Compound  Case  Theory  Remark  Result
a-In–Ga–Zn–O with cation ratio In:Ga:Zn = 5:1:3  O atom (bonded to 2 In, 1 Ga and 1 Zn; 3.33 Å from the defect) at an O vacancy (charge +2; the missing O was bonded to 3 In and 1 Zn; nearest metals Zn at 2.1 Å, In at 2.5 Å, In at 2.6 Å, In at 2.8 Å and Zn at 3.1 Å)  DFT (r2SCAN)  such values missed their lab check; a learned potential made the glass; includes a lasting rearrangement of the glass  quadrupole coupling C_Q of ¹⁷O 2.93 MHz; field-gradient asymmetry η 0.33
the aqueous cleavage of the Ge-O bond of Ge(OGeH3)(OH)2-OGeH3 (a cluster model of GeO2) by acid hydrolysis with H3O⁺  3 further explicit waters, etchant at 1 mol/L, associative path  r²SCAN-D4/SMD//B3LYP-D4  this method missed its lab check; the change with temperature is unreliable; probably too high, as the hydronium must stay beside the bond  log10 of the Eyring rate per bond in s⁻¹ (80 °C, 1 mol/L of etchant) 4.8; log10 of the Eyring rate per bond in s⁻¹ (160 °C, 1 mol/L of etchant) 4.2